Simulation summary

Calculations on gaseous TeOCl (name: chlorooxotellurium) with G0W0@ωB97X-D3(BJ)//ωB97X-D3(BJ) (remark: not checked against measurements) yield a binding energy of occupied level 1, counted from the highest, with levels of like energy grouped of 9.2 eV, a binding energy of occupied level 2, counted from the highest, with levels of like energy grouped of 10.9 eV, a binding energy of occupied level 3, counted from the highest, with levels of like energy grouped of 11.1 eV, a binding energy of occupied level 4, counted from the highest, with levels of like energy grouped of 11.3 eV, a binding energy of occupied level 5, counted from the highest, with levels of like energy grouped of 11.9 eV and a binding energy of occupied level 6, counted from the highest, with levels of like energy grouped of 12.3 eV. With G0W0@ωB97X-D3(BJ)//ωB97X-D3(BJ), we obtain for gaseous SiMe3F (name: fluorotrimethylsilane) a binding energy of occupied level 1, counted from the highest, with levels of like energy grouped of 11.2 eV, a binding energy of occupied level 2, counted from the highest, with levels of like energy grouped of 13.9 eV, a binding energy of occupied level 3, counted from the highest, with levels of like energy grouped of 14.0 eV, a binding energy of occupied level 4, counted from the highest, with levels of like energy grouped of 14.6 eV, a binding energy of occupied level 5, counted from the highest, with levels of like energy grouped of 15.1 eV and a binding energy of occupied level 6, counted from the highest, with levels of like energy grouped of 15.5 eV. With G0W0@ωB97X-D3(BJ)//ωB97X-D3(BJ), we obtain for gaseous nBuSH (name: 1-butanethiol) a binding energy of occupied level 1, counted from the highest, with levels of like energy grouped of 9.3 eV, a binding energy of occupied level 2, counted from the highest, with levels of like energy grouped of 11.5 eV, a binding energy of occupied level 3, counted from the highest, with levels of like energy grouped of 12.2 eV, a binding energy of occupied level 4, counted from the highest, with levels of like energy grouped of 12.6 eV, a binding energy of occupied level 5, counted from the highest, with levels of like energy grouped of 13.0 eV and a binding energy of occupied level 6, counted from the highest, with levels of like energy grouped of 14.2 eV.